Simulation summary

PBEsol predicts that hexagonal NbRu [P-6m2] has a density of 10.49 g/cm^3, a nearest-neighbor distance averaged over all atoms of 2.732 Å, a lattice constant a of 2.851 Å, a lattice constant c of 4.362 Å and an average Ru-site bond length (12 nearest neighbors) of 2.792 Å.

GFN1-xTB (tight binding) gives WMoSe4 [P-6m2] (+2.4% biaxial strain in the (0001) plane, other dimensions held) a lowest optical phonon frequency at Γ (imaginary shown as negative) of 16.52 cm^-1.